{"formula": "amorphous SiO2 with 4.1 OH per nm²", "case": "reaction O-H* + Ge2H6 → O-GeH2(GeH3)* + H2, 1.45 nm² cell, gas at 10 Pa", "xc": "transition-state theory on HSE06-D3(BJ)//r²SCAN+rVV10", "remark": "r2SCAN+rVV10 missed its lab check on sticking probabilities; one patch of a glass that a learned potential made; the slab has a lower form", "log10(r_net / s⁻¹) per site at 150 °C, competing reactions neglected": -14.5, "log10(r_net / s⁻¹) per site at 250 °C, competing reactions neglected": -11.8, "log10(r_net / s⁻¹) per site at 350 °C, competing reactions neglected": -9.9, "log10(r_net / s⁻¹) per site at 450 °C, competing reactions neglected": -8.5}